We ran r2SCAN with HSE06 band edges on silicon-site copper (CuSi) in sinoite (disilicon dinitride oxide) (in the growth that favours it most, with chemical potentials relative to the elements of 0 eV for Cu and -1.69 eV for Si) (remark: not checked against measurements) and found that its formation energy with Fermi level at valence band top (charge +1) is 6.41 eV, its formation energy with Fermi level at valence band top (charge 0) is 6.90 eV, its formation energy with Fermi level at valence band top (charge -1) is 8.58 eV, its formation energy with Fermi level at valence band top (charge -2) is 11.72 eV and its formation energy with Fermi level in mid gap is 5.10 eV. We ran HSE06 on oxygen-site silicon (SiO) in monoclinic hafnia [P2<sub>1</sub>/c] (on the 4e site with 3 Hf + 1 O neighbours at a mean 2.19 Å, with the pure elements as reservoirs) (remark: not checked against measurements) and found that its formation energy with Fermi level at valence band top (charge -3) is 25.38 eV and its formation energy with Fermi level at valence band top (charge -4) is 30.98 eV. When indium-site germanium (GeIn) in InP (indium phosphide) (in the growth that favours it most, with chemical potentials relative to the elements of -0.04 eV for Ge and -0.71 eV for In) is calculated with r2SCAN+rVV10 with HSE06 band edges (remark: not checked against measurements), the formation energy with Fermi level at valence band top (charge +1) is -0.56 eV and the formation energy with Fermi level in mid gap is 0.15 eV. When bismuth-site arsenic (AsBi) in rhombohedral bismuth telluride [R-3m] (in the growth that favours it most, with chemical potentials relative to the elements of 0 eV for As and -0.66 eV for Bi) is calculated with r2SCAN+rVV10 with HSE06 band edges (remark: the defect may not keep this charge in a larger cell; not checked against measurements), the formation energy with Fermi level at valence band top (charge -1) is 1.34 eV. We ran r2SCAN with HSE06 band edges on the copper interstitial (Cu<sub>i</sub>) in cubic boron arsenide (in the growth that favours it most, with chemical potentials relative to the elements of -0.09 eV for Cu) (remark: a lower state may be missing; not checked against measurements) and found that its formation energy with Fermi level at valence band top (charge +1) is 2.77 eV and its formation energy with Fermi level in mid gap is 3.69 eV. When P on C's site in B4C [Cm] (on the 2a site with 6 B neighbours at a mean 1.74 Å, in the growth that favours it most, with chemical potentials relative to the elements of -1.33 eV for P and 0 eV for C) is calculated with r2SCAN with HSE06 band edges (remark: not checked against measurements), the formation energy with Fermi level at valence band top (charge +1) is 0.67 eV, the formation energy with Fermi level at valence band top (charge 0) is 3.90 eV, the formation energy with Fermi level at valence band top (charge -1) is 6.80 eV, the formation energy with Fermi level at valence band top (charge -2) is 10.92 eV and the formation energy with Fermi level in mid gap is 2.57 eV. When interstitial Cl in zinc-blende BP [F-43m] (with the pure elements as reservoirs) is calculated with HSE06 (remark: a lower state may be missing; not converged with the cell's size; not checked against measurements), the formation energy with Fermi level at valence band top (charge -1) is 9.91 eV. When the palladium interstitial (Pd<sub>i</sub>) in 4H-silicon carbide [P6<sub>3</sub>mc] (in the growth that favours it most, with chemical potentials relative to the elements of -0.73 eV for Pd) is calculated with r2SCAN with HSE06 band edges (remark: a lower state may be missing; an unsure finite-size correction; not checked against measurements), the formation energy with Fermi level at valence band top (charge +4) is 7.58 eV. We ran r2SCAN with HSE06 band edges + a hydrogenic model with r2SCAN's band mass on barium-site yttrium (YBa) in tetragonal perovskite BTO (in the growth that favours it most, with chemical potentials relative to the elements of -2.44 eV for Y and -1.67 eV for Ba) (remark: the perfect host is probably unstable at 0 K; not checked against measurements) and found that its formation energy with Fermi level at valence band top (charge 0) is 0.44 eV. When As on Ca's site in CaF2 [Fm-3m] (in the growth that favours it most, with chemical potentials relative to the elements of 0 eV for As and -6.66 eV for Ca) is calculated with r2SCAN with HSE06 band edges (remark: an unsure finite-size correction; not checked against measurements), the formation energy with Fermi level at valence band top (charge +3) is -7.01 eV, the formation energy with Fermi level at valence band top (charge -3) is 23.82 eV and the formation energy with Fermi level at valence band top (charge -4) is 31.77 eV. We ran r2SCAN+rVV10 with HSE06 band edges on the tantalum interstitial (Ta<sub>i</sub>) in 2H-tungsten disulfide [P6<sub>3</sub>/mmc] (in the growth that favours it most, with chemical potentials relative to the elements of -1.08 eV for Ta) (remark: a lower state may be missing; the defect may not keep this charge in a larger cell; not checked against measurements) and found that its formation energy with Fermi level at valence band top (charge -2) is 9.48 eV. When oxygen-site nitrogen (NO) in anatase titanium dioxide (in the growth that favours it most, with chemical potentials relative to the elements of -1.03 eV for N and -3.57 eV for O) is calculated with r2SCAN with HSE06 band edges (remark: not checked against measurements), the formation energy with Fermi level at valence band top (charge +4) is -5.31 eV, the formation energy with Fermi level at valence band top (charge +3) is -3.22 eV, the formation energy with Fermi level at valence band top (charge +2) is -1.42 eV, the formation energy with Fermi level at valence band top (charge +1) is 0.78 eV, the formation energy with Fermi level at valence band top (charge 0) is 2.30 eV and the formation energy with Fermi level at valence band top (charge -1) is 3.96 eV. When the phosphorus interstitial (P<sub>i</sub>) in MgO (magnesium oxide) (in the growth that favours it most, with chemical potentials relative to the elements of 0 eV for P) is calculated with r2SCAN with HSE06 band edges (remark: a lower state may be missing; an unsure finite-size correction; not checked against measurements), the formation energy with Fermi level at valence band top (charge +5) is -3.24 eV, the formation energy with Fermi level at valence band top (charge +4) is -1.23 eV, the formation energy with Fermi level at valence band top (charge +3) is -0.81 eV and the formation energy with Fermi level in mid gap is 9.00 eV. When magnesium-site boron (BMg) in normal spinel magnesium aluminate (in the growth that favours it most, with chemical potentials relative to the elements of -0.15 eV for B and -1.9 eV for Mg) is calculated with r2SCAN with HSE06 band edges (remark: not checked against measurements), the formation energy with Fermi level at valence band top (charge +1) is -2.58 eV, the formation energy with Fermi level at valence band top (charge -1) is 11.01 eV and the formation energy with Fermi level in mid gap is 1.01 eV. We ran r2SCAN with HSE06 band edges on the lithium interstitial (Li<sub>i</sub>) in zinc-blende Ge<sub>0.5</sub>Si<sub>0.5</sub> [F-43m] (in the growth that favours it most, with chemical potentials relative to the elements of -0.6 eV for Li) (remark: a lower state may be missing; not checked against measurements) and found that its formation energy with Fermi level at valence band top (charge +1) is 0.14 eV and its formation energy with Fermi level in mid gap is 0.68 eV. We ran r2SCAN with HSE06 band edges on the iron interstitial (Fe<sub>i</sub>) in FeSi-type ruthenium monosilicide (in the growth that favours it most, with chemical potentials relative to the elements of -0.04 eV for Fe) (remark: an unsure finite-size correction; a lower state may be missing; the defect may not keep this charge in a larger cell; not checked against measurements) and found that its formation energy with Fermi level at valence band top (charge -3) is 6.48 eV and its formation energy with Fermi level at valence band top (charge -4) is 7.14 eV. When fluorine-site arsenic (AsF) in rhombohedral yttrium oxyfluoride [R-3m] (in the growth that favours it most, with chemical potentials relative to the elements of 0 eV for As and -4.97 eV for F) is calculated with r2SCAN with HSE06 band edges (remark: not checked against measurements), the formation energy with Fermi level at valence band top (charge +2) is -0.66 eV, the formation energy with Fermi level at valence band top (charge +1) is 2.36 eV, the formation energy with Fermi level at valence band top (charge 0) is 5.83 eV, the formation energy with Fermi level at valence band top (charge -1) is 9.74 eV, the formation energy with Fermi level at valence band top (charge -2) is 14.04 eV and the formation energy with Fermi level in mid gap is 5.68 eV. We ran HSE06 on phosphorus-site silicon (SiP) in ordered InAs<sub>0.25</sub>P<sub>0.75</sub> [P-43m] (an ordered alloy, with the pure elements as reservoirs) (remark: not converged with the cell's size; not checked against measurements) and found that its formation energy with Fermi level at valence band top (charge 0) is 2.29 eV. When molybdenum-site germanium (GeMo) in 2H-molybdenum diselenide [P6<sub>3</sub>/mmc] (in the growth that favours it most, with chemical potentials relative to the elements of -0.07 eV for Ge and -1.44 eV for Mo) is calculated with r2SCAN+rVV10 with HSE06 band edges (remark: not checked against measurements), the formation energy with Fermi level at valence band top (charge +1) is 3.09 eV, the formation energy with Fermi level at valence band top (charge 0) is 3.12 eV, the formation energy with Fermi level at valence band top (charge -1) is 3.62 eV, the formation energy with Fermi level at valence band top (charge -2) is 4.53 eV and the formation energy with Fermi level in mid gap is 2.92 eV. We ran r2SCAN with HSE06 band edges on indium-site gold (AuIn) in ZnInGaO<sub>4</sub> (indium gallium zinc oxide) [R3m] (in the growth that favours it most, with chemical potentials relative to the elements of 0 eV for Au and -2.98 eV for In) (remark: not checked against measurements) and found that its formation energy with Fermi level at valence band top (charge +2) is -0.64 eV, its formation energy with Fermi level at valence band top (charge +1) is 0.68 eV, its formation energy with Fermi level at valence band top (charge 0) is 2.40 eV, its formation energy with Fermi level at valence band top (charge -1) is 5.21 eV, its formation energy with Fermi level at valence band top (charge -2) is 8.66 eV and its formation energy with Fermi level in mid gap is 2.19 eV. We ran r2SCAN+rVV10 with HSE06 band edges on the magnesium interstitial (Mg<sub>i</sub>) in ordered In<sub>0.75</sub>Al<sub>0.25</sub>As [P-43m] (an ordered alloy, in the growth that favours it most, with chemical potentials relative to the elements of -0.82 eV for Mg) (remark: a lower state may be missing; not checked against measurements) and found that its formation energy with Fermi level at valence band top (charge +2) is -0.26 eV and its formation energy with Fermi level in mid gap is 0.77 eV. We ran r2SCAN with HSE06 band edges on lanthanum-site silver (AgLa) in hexagonal lanthana (in the growth that favours it most, with chemical potentials relative to the elements of 0 eV for Ag and -7.53 eV for La) (remark: not checked against measurements) and found that its formation energy with Fermi level at valence band top (charge -4) is 15.59 eV and its formation energy with Fermi level in mid gap is 0.44 eV. We ran r2SCAN with HSE06 band edges on gallium-site barium (BaGa) in β-gallium(III) oxide [C2/m] (on the 4i site with 4 O neighbours at a mean 1.85 Å, in the growth that favours it most, with chemical potentials relative to the elements of -5.81 eV for Ba and -3.57 eV for Ga) (remark: not converged with the cell's size; not checked against measurements) and found that its formation energy with Fermi level at valence band top (charge +2) is 2.73 eV, its formation energy with Fermi level at valence band top (charge +1) is 4.86 eV, its formation energy with Fermi level at valence band top (charge -1) is 7.57 eV and its formation energy with Fermi level in mid gap is 5.48 eV. We ran r2SCAN+rVV10 with HSE06 band edges on the hydrogen interstitial (H<sub>i</sub>) in cristobalite-like germanium diselenide [I-42d] (in the growth that favours it most, with chemical potentials relative to the elements of -0.71 eV for H) (remark: not checked against measurements) and found that its formation energy with Fermi level at valence band top (charge +1) is 0.33 eV, its formation energy with Fermi level at valence band top (charge -1) is 3.23 eV and its formation energy with Fermi level in mid gap is 1.51 eV.